Computed values

- Cd3ZnS3Te [P3m1], (11-20) surface, 6.2 Å film: DFT-r2SCAN ionization potential (IP) 5.95 eV